Calculated properties

We ran r2SCAN on r2SCAN+rVV10 geometries on an M-phase (P21/c) Hf0.5Zr0.5O2 (010) film with 6 layers of metal ions and vacuum on both sides (cations ordered in alternating Hf and Zr planes, 4 H2O per surface, in-plane cell area 27 Å²) (remark: the same calculation in r2SCAN+rVV10 missed its lab check) and found that its surface formation energy (mean of both faces, relative to the crystal and free H2O at 0 K) is -1.0 J/m2 and its ΔE_ads per H2O vs. the bare slab (exothermic if negative) is -1.019 eV.

When an M-phase (P21/c) HfO2 (001) film with 8 layers of metal ions and vacuum on both sides (without adsorbed species) is calculated with HSE06 on r2SCAN+rVV10 geometries (remark: not checked against measurements), the surface formation energy (mean of both faces) is 1.6 J/m2, the energy measured from that of the bulk P21/c monoclinic structure is 332.5 meV per cation and the absolute value of the vacuum-level discontinuity across the film is 0.01 eV.

When an unsupported 8-cation-layer ZrO2 (112) slab cleaved from the tetragonal P42/nmc phase (hkl in the 3.6 × 3.6 × 5.2 Å cell setting, 1 HF/37 Å² adsorbed on each face) is calculated with r2SCAN+rVV10 (remark: not checked against measurements; it may have no barrier to the lower form; only metastable), the surface formation energy (mean of both faces, relative to the crystal and free HF at 0 K) is 0.7 J/m2, the formation energy relative to monoclinic P21/c bulk and gas-phase HF at 0 K is 262.6 meV per cation, the ΔE_ads per HF vs. the bare slab (exothermic if negative) is -2.868 eV and the ΔE above the lowest-energy configuration found for the same film is 34 meV per cation.